DFT results

| Crystal | Symmetry | Case | Theory | Remark | Result |
|---|---|---|---|---|---|
| AuCoNi2Si4 | Pm, no. 6 | under biaxial strain of -3% in the (001) plane, other dimensions fixed | PBEsol | doubtful | energy difference ΔE with respect to the unstrained lattice 32.88 meV/atom |
| Sr2TiNbO6 | P4/mmm | - | rVV10 | doubtful: it includes the strain energy of another functional's geometry | formation enthalpy -3.20 eV/atom |
| GeSe | - | 2D sheet | LDA | without LO-TO splitting | top zone-centre optical mode 291 1/cm |
| O6Sr2TaTi | P4/mmm, no. 123 | [110]–[001] shear strain: +2.25% | PET-OMat-S (machine-learned potential) | - | energy difference ΔE with respect to the unstrained lattice 1.585 meV/atom; shear component of the stress tensor 1.730 GPa |
| Ga5P2As3 | Imm2 | - | WC | - | CBM effective mass 0.05 m_e |
| PbCdS2 | P4/mmm | on the lattice of PbCdSe2 | WC | - | DOS within ~0.2 eV of E_F 0.140 states/eV per atom |
| Ge3Ir4Ni4Si5 | Pm, no. 6 | [100]–[001] shear strain: +3.6% | PBE | - | calculated energy band gap 0.00 eV |
| BiBrO | Pnma, no. 62 | - | r2SCAN+D4 | - | CBM effective mass 0.59 m_e |
| Co2NbRu | P4/mmm, no. 123 | - | LDA | doubtful: it includes the strain energy of another functional's geometry | formation enthalpy -0.18 eV/atom |
| Ni2Y | Fd-3m | - | PBE | - | DOS within ~0.2 eV of E_F 0.558 states/eV per atom; G_Hill 51.53 GPa; Hill-averaged Young's modulus 136.2 GPa; C11 184.1 GPa; C12 99.19 GPa; C44 58.64 GPa |
| MoO12W3 | Pmm2, no. 25 | - | PBEsol | - | mean atomic volume 13.9 Å3/atom |
| CoNi3Pd2 | Amm2, no. 38 | -3.6% (001) biaxial strain | EAM (force field) | - | energy difference ΔE with respect to the unstrained lattice 16.81 meV/atom; average of the two in-plane principal stresses (tension taken as positive) -6.683 GPa |